Computed values

sodium aluminum dioxide (NaAlO2) (R-3m) was studied in GGA-PBE, where its lowest optical phonon at the zone centre (negative if imaginary) equals -161.2 cm⁻¹ and its mean electronic relative permittivity equals 3.524.